Crystal  Symmetry  System  Method  Remark  Result
AlCu  R-3m  +2.4% uniaxial strain along [0001]  PW91  -  lowest optical-branch frequency at the BZ center (negative for an imaginary mode) 153.2 cm-1
ZrBeSi  P63/mmc  -0.75% biaxial strain in the (10-10) plane  CHGNet 0.3.0 (machine-learned potential)  -  lowest optical-branch frequency at the BZ center (negative for an imaginary mode) 86.17 cm-1
FePtNi2  Pmma  -  PET-OMat-S (machine-learned potential)  -  lowest optical-branch frequency at the BZ center (negative for an imaginary mode) 92.49 cm-1
CaPbTi2O6  P4mm  -  DFT (PBEsol)  -  lowest optical-branch frequency at the BZ center (negative for an imaginary mode) 72.36 cm-1; average high-frequency dielectric constant 6.419; directionally averaged long-wavelength refractive index 2.534; double refraction (ne − no) -0.137
Ga6P2AsSb3  Pmm2  -  DFT (PBEsol)  -  lowest optical-branch frequency at the BZ center (negative for an imaginary mode) 42.07 cm-1
Ga3Al3As5Sb  P3m1  -2% biaxial strain in the (0001) plane  DFT (r2SCAN)  -  lowest optical-branch frequency at the BZ center (negative for an imaginary mode) 38.52 cm-1
CdZnTe2  P3m1  +0.5% biaxial strain in the (0001) plane  bond-order (force field)  -  lowest optical-branch frequency at the BZ center (negative for an imaginary mode) 62.36 cm-1
NiCuAl2  P-6m2  -  PET-OMat-S (machine-learned potential)  -  lowest optical-branch frequency at the BZ center (negative for an imaginary mode) 121.4 cm-1
CoPtPd2Si4  Pm  -  PET-OMat-S (machine-learned potential)  -  lowest optical-branch frequency at the BZ center (negative for an imaginary mode) 79.40 cm-1
LiAlTe2  R3m  -  MACE-MPA-0 (machine-learned potential)  -  lowest optical-branch frequency at the BZ center (negative for an imaginary mode) 38.18 cm-1
Pb2SnGeS6  Amm2  -  MACE-MPA-0 (machine-learned potential)  doubtful: it relaxed to a cell whose proportions differ from the given one's by over 8%  lowest optical-branch frequency at the BZ center (negative for an imaginary mode) 23.69 cm-1
CoNi2Al  R-3m  -  PET-OMat-S (machine-learned potential)  -  lowest optical-branch frequency at the BZ center (negative for an imaginary mode) 103.9 cm-1